GaN, Ni_Ga, charge -1, spin 1, about C1 symmetry, nucleus: Ga with 4 N at 1.91 to 1.96 Å, 3.13 Å from the atom with the most spin; HSE06 hybrid DFT (remark: the isotropic part lacks core polarization); gallium-69 hyperfine parameter along the principal axis of weakest coupling: 8.74 MHz; ⁶⁹Ga A-tensor eigenvalue of intermediate magnitude: 9.19 MHz; largest-magnitude principal value of the ⁶⁹Ga hyperfine tensor: 11.7 MHz
monoclinic GaInO₄Zn (space group P2/m), Zn_Ga–Zn_Ga center, Ga and Zn ordered in rows, charge -1, spin 1/2, about Cs symmetry, nucleus: Ga with 5 O at 1.88 to 2.03 Å, 4.0 Å from the atom with the most spin, mean of 2 alike; HSE06 hybrid DFT (remark: the isotropic part lacks core polarization); gallium-69 hyperfine parameter along the principal axis of weakest coupling: -5.57 MHz; ⁶⁹Ga A-tensor eigenvalue of intermediate magnitude: -6.92 MHz; largest-magnitude principal value of the ⁶⁹Ga hyperfine tensor: -7.39 MHz
monoclinic Ga₂O₃, N_O, charge +2, spin 1/2, on the O site with 3 Ga at a mean 1.91 Å, about C1 symmetry, nucleus: Ga with 5 O at 1.90 to 2.00 Å, 2.98 Å from the atom with the most spin; HSE06 hybrid DFT (remark: the isotropic part lacks core polarization); gallium-69 hyperfine parameter along the principal axis of weakest coupling: -8.45 MHz; ⁶⁹Ga A-tensor eigenvalue of intermediate magnitude: -12.7 MHz; largest-magnitude principal value of the ⁶⁹Ga hyperfine tensor: -12.8 MHz